Simulation summary

Mo (space group Im-3m), B trapped at a vacancy
functional: RPBE on rescaled r²SCAN geometries
remark: not checked against measurements
log₁₀ c_v for 50% B trapping at 100 °C (c_v in vacancies per host atom): -33.9
log₁₀ c_v for 50% B trapping at 400 °C (c_v in vacancies per host atom): -19.5
log₁₀ c_v for 50% B trapping at 800 °C (c_v in vacancies per host atom): -12.9

bare Cu(111), reaction [C2HN3]H* + RuO4 → [C2HN3]ORuO2(OH)* at a full inhibitor layer of 1,2,4-triazole (bound by triazole → C2H2N3* + ½ H2; 5.4 per nm²), 1.48 nm² cell
functional: rev-vdW-DF2//r²SCAN+rVV10
remark: not checked against measurements
adsorbed-product state energy with respect to the isolated reactants: -1.64 eV

WSi2 (space group I4/mmm, no. 139), v(Si) migration, diffusion of the material's own atoms
functional: r2SCAN meta-GGA
remark: not checked against measurements; activation energies built on it missed their lab check
in-plane migration barrier, (001) plane: 0.67 eV
upper limit on the migration energy for diffusion in all three dimensions: 1.32 eV

Ruddlesden-Popper Sr2HfO4, (001) film at -2% biaxial strain, space group Pbca
functional: DFT-LDA
remark: not checked against measurements
strain energy relative to the unstrained cell: 25.3 meV per formula unit
mean of the two in-plane principal stresses (tension taken as positive): -1.5 GPa

low-density a-InGaZnO4 model with ρ = 5.24 g·cm⁻³, O atom (bonded to 1 In, 1 Ga and 1 Zn at 1.91 to 2.17 Å), quenched structure 1, no defects
functional: r2SCAN meta-GGA
remark: such values missed their lab check; a learned potential made the glass
¹⁷O quadrupolar coupling constant C_Q: 4.67 MHz
electric field gradient asymmetry parameter: 0.63

bixbyite In2O3 (space group Ia-3), interstitial F next to interstitial H, charge 0, C1 symmetry, local vibrational mode: the highest of 6, mainly a stretch of O-H
functional: r2SCAN meta-GGA
anharmonic fundamental frequency in the independent-mode approximation: 3251 cm-1
anharmonic wavenumber of the first overtone: 6281 cm-1
anharmonic fundamental wavenumber with deuterium substituted for hydrogen: 2406 cm-1
frequency ratio r = ω_H/ω_D including anharmonicity: 1.351
relative anharmonic shift from the harmonic wavenumber: -6.0 %

single K adatom on suspended graphene containing a triple vacancy
functional: HSE06+rVV10 on r²SCAN+rVV10 geometries
remark: the same calculation in r2SCAN+rVV10 missed its lab check
binding energy at the most stable site, relative to the free atom (positive = bound): 2.78 eV
energy at the penetration transition state, referenced to the free atom: 1.82 eV
most favourable site energy, adatom on the perfect sheet taken as zero: -1.45 eV
saddle-point energy for permeation through the sheet, relative to an adatom on the pristine sheet: 3.16 eV

gaseous ScI2, name: scandium diiodide
functional: ωB97M-V//ωB97X-D3(BJ)
remark: not checked against measurements; spin-contaminated; not a one-electron transition, so may not be a spectrum's first strong band; probably a little low, as the bonds to iodine come out too short
VEA: 1.68 eV
vertical electron detachment energy of the anion: 1.69 eV